Simulation summary

pristine W(110), W atom (in Cl3W; bonded to 3 Cl, and to 4 W of the surface) of the adsorbed product of the step WCl4* → WCl3* + Cl* (earlier: WCl5 dissociates at its bond to Cl), coverage 0.88 per nm² by r2SCAN ΔSCF on r2SCAN+rVV10 geometries (remark: not checked against measurements; the product may have lower forms; less sure for a transition metal in a compound) => W 4f7/2 BE shift from W with 6 bonded F neighbors in WF6 vapor (WF of the adsorbate-free surface added) -9.63 eV, tungsten 4f7/2 chemical shift (initial-state part, relative to tungsten bonded to 6 F in WF6 vapour, after adding the work function of the surface without adsorbates) -5.22 eV, final-state (FS) term of the W 4f7/2 CLS (ref. W bound to 6 F in WF6 gas, adsorbate-free surface WF added) -4.41 eV